Calculated properties

Compound  Space group  System  Theory  Result
Zr2PtSb4  I4/mmm  -  r2SCAN+rVV10  magnetic moment 0.0 μB per atom
K1 Sb1 Te6 Tl8  I4/m, No. 87  -  hybrid DFT (HSE06)  calculated band-gap energy 0.7 eV
LaCoNi4  Cmmm  -  DFT (r2SCAN)  largest site-resolved magnetic moment 1.92 μB; spontaneous magnetization 0.44 T; modulus of the electron spin polarization P(E$_F$) 58 %; energy of the lowest non-ferromagnetic order relative to the ferromagnetic state 26 meV per magnetic atom
Cr3 Fe1 O8  Cmmm, No. 65  (221)-oriented surface  DFT (r2SCAN)  surface energy per unit area 0.9 J m-2